First-principles data

ZrTi<sub>2</sub>Ru<sub>3</sub> (P4/mmm) | optB88-vdW (remark: doubtful: it includes the strain energy of another functional's geometry) | formation enthalpy: -0.70 eV atom⁻¹
Y2Ni2GeSi (P-6m2) | DFT-PBEsol | formation enthalpy: -0.81 eV atom⁻¹
NiGaGe (P4/nmm) | MACE-MPA-0 (machine-learned potential) | formation enthalpy: -0.23 eV atom⁻¹
Cs<sub>2</sub>CaH<sub>2</sub>F<sub>2</sub> (I4/mmm) | PET-MAD-S 1.6+D3(BJ) (machine-learned potential) | formation enthalpy: -2.03 eV atom⁻¹
Sc<sub>2</sub>Pd<sub>3</sub>Pt (R-3m) | LAK (remark: doubtful: it includes the strain energy of another functional's geometry) | formation enthalpy: -0.66 eV atom⁻¹
MgHgS2 (R-3m) | DFT (LDA) (remark: doubtful: it includes the strain energy of another functional's geometry) | formation enthalpy: -0.82 eV atom⁻¹
Tl2SBr2Cl4 (I4/mmm) | optPBE-vdW | formation enthalpy: -0.75 eV atom⁻¹
ordered InAs<sub>0.25</sub>Sb<sub>0.75</sub> (Pmm2) | LAK (remark: doubtful: it includes the strain energy of another functional's geometry) | formation enthalpy: -0.33 eV atom⁻¹
Mg<sub>2</sub>Li (C2/c) | DFT-r2SCAN | formation enthalpy: -0.03 eV atom⁻¹
NbSbO<sub>5</sub> (P4/n) | r2SCAN+rVV10 | formation enthalpy: -2.08 eV atom⁻¹
SrSnSe<sub>2</sub> (Cm) | DFT-HSE06 | formation enthalpy: -1.34 eV atom⁻¹
ordered Mg<sub>0.5</sub>Cd<sub>0.5</sub>ZnZr (Imma) | DFT-HSE06 | formation enthalpy: -0.14 eV atom⁻¹
ordered Sc<sub>0.25</sub>Ga<sub>0.25</sub>Al<sub>0.5</sub>N (P3m1) | DFT (LDA) (remark: doubtful: it includes the strain energy of another functional's geometry) | formation enthalpy: -1.45 eV atom⁻¹
Sr<sub>2</sub>HfAlO<sub>6</sub> (Fm-3m) | DFT (LDA) | formation enthalpy: -3.61 eV atom⁻¹
Zr<sub>5</sub>SiN<sub>8</sub> (R-3m) | DFT-PBEsol | formation enthalpy: -1.37 eV atom⁻¹
Ta<sub>2</sub>W<sub>2</sub>Nb (C2/m) | DFT-r2SCAN | formation enthalpy: -0.04 eV atom⁻¹
BaCo<sub>2</sub>Sb<sub>2</sub> (I4/mmm) | DFT-PBEsol | formation enthalpy: -0.38 eV atom⁻¹
Rb<sub>2</sub>BiSbO<sub>4</sub> (C2) | r2SCAN+D3(BJ) | formation enthalpy: -1.59 eV atom⁻¹
Pb<sub>2</sub>AlTaO<sub>6</sub> (Fm-3m) | vdW-DF2 | formation enthalpy: -2.55 eV atom⁻¹
SnSi<sub>2</sub>Ge<sub>3</sub> (P3m1) | DFT-HSE06 | formation enthalpy: 0.10 eV atom⁻¹
AuSb (P6<sub>3</sub>/mmc) | OFR2 | formation enthalpy: -0.01 eV atom⁻¹
Rh<sub>2</sub>PtIn (P4/mmm) | N12 | formation enthalpy: -0.26 eV atom⁻¹
WSSe (P3m1) | r2SCAN+D3(BJ) | formation enthalpy: -0.80 eV atom⁻¹
PdAuAgSn<sub>2</sub> (P3m1) | BEEF-vdW | formation enthalpy: -0.13 eV atom⁻¹